Calculated properties

formula  space group  functional  bulk modulus [GPa]
Ir4SiGe3  Pm  PET-OMat-S (machine-learned potential)  182
Ti3AuC  Pm-3m  rSCAN  184